Calculated properties

[HSE] Zr8NO2 (space group P-3m1): calculated energy gap = 0.00 eV